Computed values

Compound & Symmetry & Case & Method & Remark & Result \\
\hline
Zn2Ti3O8 & C2/m & Sb substituting for Zn, 1 in 4 & r2SCAN+D3(BJ)-ATM & - & total spin moment per cell 1 Bohr magnetons; largest local spin magnetic moment μ_spin 0.349 Bohr magnetons \\
orthorhombic BeSiN2 & Pna21 & Co substituting for Be, 1 in 8 & LDA & - & total spin moment per cell 3 Bohr magnetons; largest local spin magnetic moment μ_spin 2.165 Bohr magnetons \\
GaAl3As4 & P3m1 & neutral Al vacancy (site 6 of 6), 64-atom cell & r2SCAN & doubtful: the moment doesn't fit the electron count, so bands are partly filled on this k-mesh & total spin moment per cell 1.206 Bohr magnetons; largest local spin magnetic moment μ_spin 0.309 Bohr magnetons \\
chalcopyrite AgAlS2 & I-42d & Pt substituting for Al, 1 in 10 & r2SCAN & - & total spin moment per cell 3 Bohr magnetons; largest local spin magnetic moment μ_spin 1.063 Bohr magnetons \\
ZrGa2-type Al2Ti & - & Mn substitutional on Al (MnAl) (site 1 of 3), 1 of 24 replaced & r2SCAN & doubtful & total spin moment per cell 2.888 Bohr magnetons \\
Ca2Nb2O7 & Fd-3m & Mo substituting for Nb, 1 in 8 & PBEsol & - & total spin moment per cell 1 Bohr magnetons; largest local spin magnetic moment μ_spin 0.494 Bohr magnetons \\
Ba4Ta2O9 & P63/m & Hf substituting for Ta, 1 in 4 & r2SCAN & - & total spin moment per cell 1 Bohr magnetons; largest local spin magnetic moment μ_spin 0.189 Bohr magnetons \\
MnO4Ti & Cccm & neutral Ti vacancy defect (VTi), 36-site supercell & HISS & doubtful & total spin moment per cell 14 Bohr magnetons; largest local spin magnetic moment μ_spin 2.777 Bohr magnetons \\
MgCdZnSe3 & P3m1 & neutral Mg vacancy, 54-atom cell & r2SCAN+D3(BJ)-ATM & doubtful: the moment doesn't fit the electron count, so bands are partly filled on this k-mesh & total spin moment per cell 1.621 Bohr magnetons; largest local spin magnetic moment μ_spin 0.336 Bohr magnetons \\
CrZnSF5 & P1 & Al substituting for Zn (4-fold site), 1 in 4 & r2SCAN+rVV10 & - & total spin moment per cell 11 Bohr magnetons; largest local spin magnetic moment μ_spin 2.533 Bohr magnetons \\
MgCd3Se2Te2 & P3m1 & Cl substituting for Se (site 1 of 4), 1 in 12 & r2SCAN & doubtful: the moment doesn't fit the electron count, so bands are partly filled on this k-mesh & total spin moment per cell 0.556 Bohr magnetons; largest local spin magnetic moment μ_spin 0.035 Bohr magnetons \\
Fe2K3NaO8 & P-3m1 & Ru substitutional on Fe (RuFe), 1 of 6 replaced & r2SCAN+rVV10 & - & total spin moment per cell 12 Bohr magnetons; largest local spin magnetic moment μ_spin 1.348 Bohr magnetons \\
MgHfO3 & R-3 & neutral Mg vacancy, 70-atom cell & r2SCAN+D3(BJ)-ATM & - & total spin moment per cell 2 Bohr magnetons; largest local spin magnetic moment μ_spin 0.388 Bohr magnetons \\
K4Ru2OCl10 & I4/mmm & Ca substituting for K (12-fold site), 12.5% Ca & HSE06 & - & total spin moment per cell 1 Bohr magnetons; largest local spin magnetic moment μ_spin 1.029 Bohr magnetons \\
MgC2O4 & P21/c & Li substituting for Mg, 1 in 4 & SCAN+rVV10 & - & total spin moment per cell 0.999 Bohr magnetons; largest local spin magnetic moment μ_spin 0.123 Bohr magnetons \\
Ga2SeS & - & I substituting for Se in a sheet, 1 in 8 & r2SCAN & - & total spin moment per cell 1 Bohr magnetons; largest local spin magnetic moment μ_spin 0.130 Bohr magnetons \\
AlAs4In3 & Amm2 & neutral As vacancy defect (VAs) (next to 2 Al and 2 In), 32-site supercell & LDA & doubtful & total spin moment per cell 0.001 Bohr magnetons; largest local spin magnetic moment μ_spin 0.000 Bohr magnetons \\
Cr3GaMn2S8 & R-3m & Cu substitutional on Mn (CuMn), 1 of 4 replaced & r2SCAN & doubtful: the moment doesn't fit the electron count, so bands are partly filled on this k-mesh & total spin moment per cell 3.168 Bohr magnetons; largest local spin magnetic moment μ_spin 4.205 Bohr magnetons \\
Ca9O2Sn3 & P-3m1 & neutral Sn vacancy defect (VSn) (site 2 of 2), 28-site supercell & PBEsol & doubtful: the moment doesn't fit the electron count, so bands are partly filled on this k-mesh & total spin moment per cell 1.75 Bohr magnetons; largest local spin magnetic moment μ_spin 0.061 Bohr magnetons \\
monoclinic LaO4V & - & In substitutional on vanadium (In_V), 1 of 4 replaced & LDA & doubtful: the run may have ended in a false, metastable or unconverged electronic or spin state & total spin moment per cell 0.000 Bohr magnetons; largest local spin magnetic moment μ_spin 0.000 Bohr magnetons \\
KO8S2V & R-3 & F substitutional on O (F_O) (4-fold site), 1 of 32 replaced & LDA+U & - & total spin moment per cell 9 Bohr magnetons; largest local spin magnetic moment μ_spin 2.174 Bohr magnetons \\
SeTe3TiZr & Pm & Fe substitutional on Ti (FeTi), doped with 25% iron & HSE06 & - & total spin moment per cell 4.948 Bohr magnetons; largest local spin magnetic moment μ_spin 3.818 Bohr magnetons \\
Mo2SSe2Te & P3m1 & neutral Mo vacancy defect (VMo) (next to 3 S and 3 Se), 24-site supercell & r2SCAN+SOC & doubtful & total spin moment per cell 0.418 Bohr magnetons; largest local spin magnetic moment μ_spin 0.275 Bohr magnetons; maximum magnitude of the site-projected orbital moment 0.017 Bohr magnetons \\
InGa3Se2S2 & P-3m1 & Ge substituting for Ga (next to 1 Ga and 3 Se), 1 in 18 & rVV10 & doubtful & total spin moment per cell 0.249 Bohr magnetons; largest local spin magnetic moment μ_spin 0.031 Bohr magnetons \\
Ba3Fe2NbO9 & P-3m1 & La substitutional on Ba (LaBa) (site 2 of 2), doped with 11.1% lanthanum & HSE06 & - & total spin moment per cell 28 Bohr magnetons; largest local spin magnetic moment μ_spin 4.112 Bohr magnetons \\
Pt2Se4Te2V & C2/m & I substitutional on Te (I_Te), 1 of 6 replaced & HSEsol & - & total spin moment per cell 5.943 Bohr magnetons; largest local spin magnetic moment μ_spin 1.942 Bohr magnetons \\
quadruple perovskite Cu3Fe4LaO12 & - & neutral O vacancy defect (VO), 40-site supercell & HSE06 & doubtful & total spin moment per cell 30 Bohr magnetons; largest local spin magnetic moment μ_spin 4.046 Bohr magnetons \\
Cd4Mg2S3Se3 & P2/m & neutral interstitial F (F_i), 24-site supercell & mBEEF & - & total spin moment per cell 1.001 Bohr magnetons; largest local spin magnetic moment μ_spin 0.301 Bohr magnetons \\
OII-HfO2 & - & As substitutional on O (AsO) (3-fold site), 1 of 16 replaced & r2SCAN & - & total spin moment per cell 1 Bohr magnetons; largest local spin magnetic moment μ_spin 0.385 Bohr magnetons \\
hexagonal diamond Si & - & vanadium substitutional, 1 of 36 replaced & PBEsol & doubtful: the moment doesn't fit the electron count, so bands are partly filled on this k-mesh & total spin moment per cell 1.148 Bohr magnetons; largest local spin magnetic moment μ_spin 1.097 Bohr magnetons \\
Hg2ZnS3 & C2 & Cu substituting for Hg, 1 in 8 & r2SCAN & - & total spin moment per cell 1 Bohr magnetons; largest local spin magnetic moment μ_spin 0.374 Bohr magnetons \\
Al3Ga2N8Sc3 & P3m1 & neutral Ga vacancy defect (VGa) (site 1 of 2), 64-site supercell & BLYP & doubtful: the moment doesn't fit the electron count, so bands are partly filled on this k-mesh & total spin moment per cell 1.927 Bohr magnetons; largest local spin magnetic moment μ_spin 0.414 Bohr magnetons \\